compound & space group & method & result \\
\hline
Zr₆CN₃ & No. 146 & DFT (r2SCAN) & ε2 at 3 eV excluding the intraband (Drude) term 11; ε2 at 5 eV excluding the intraband (Drude) term 9.3 \\
SnSbP & Cm & r2SCAN+rVV10 & ε2 at 0.5 eV excluding the intraband (Drude) term 41; ε2 at 0.75 eV excluding the intraband (Drude) term 31; ε2 at 1 eV excluding the intraband (Drude) term 33; ε2 at 1.25 eV excluding the intraband (Drude) term 34; ε2 at 1.5 eV excluding the intraband (Drude) term 40; ε2 at 2 eV excluding the intraband (Drude) term 31 \\